Crystal & Case & Functional & Remark & Result \\
\hline
a-InGaZnO$_{4}$ (cooling rate 3 K/ps) & O atom (bonded to 3 Ga at 1.83 to 1.84 Å), defect-free, quenched sample 4 & HSE06 on r2SCAN geometries & such values missed their lab check; a learned potential made the glass & ¹⁷O QCC (C_Q) 5.39 MHz \\
a-In-Ga-O (cation ratio In:Ga = 2:1) & O atom (bonded to 2 In and 1 Ga; to 3 In and 1 Ga without the defect; 3.06 Å from the defect) at an O vacancy holding one H (charge -1; as H on metal; the missing O was bonded to 2 In and 1 Ga; nearest metals In at 1.4 Å, In at 1.9 Å, Ga at 2.2 Å, In at 3.4 Å and In at 3.4 Å) & HSE06 on r2SCAN geometries & such values missed their lab check; a learned potential made the glass; metals trap two of the electrons, and in HSE06 such forms are almost never as stable as charge +1; the sign means little, as η is near 1 & ¹⁷O QCC (C_Q) 4.97 MHz \\
amorphous indium gallium zinc oxide with an atomic ratio of In:Ga:Zn = 4:2:3 & O atom (bonded to 1 In and 2 Ga; 3.38 Å from the defect) at interstitial H (charge -1; as a hydroxyl; nearest metals Zn at 2.6 Å, In at 2.6 Å, In at 2.7 Å, Ga at 2.8 Å and Ga at 3.1 Å) & r²SCAN & such values missed their lab check; a learned potential made the glass; it may ionize in a larger cell; metals trap two of the electrons, and in HSE06 such forms are almost never as stable as charge +1 & ¹⁷O QCC (C_Q) 5.09 MHz; η$_{Q}$ 0.45 \\
amorphous In-Ga-Zn oxide (In:Ga:Zn = 1:1:4) & O atom (bonded to 1 In and 3 Zn; 3.87 Å from the defect) at interstitial H (charge -1; as a hydroxyl; nearest metals Ga at 2.4 Å, Zn at 2.5 Å, Zn at 2.6 Å, Ga at 2.8 Å and Ga at 3.0 Å) & r²SCAN & such values missed their lab check; a learned potential made the glass; it may ionize in a larger cell; metals trap two of the electrons, and in HSE06 such forms are almost never as stable as charge +1 & ¹⁷O QCC (C_Q) 1.72 MHz; η$_{Q}$ 0.89 \\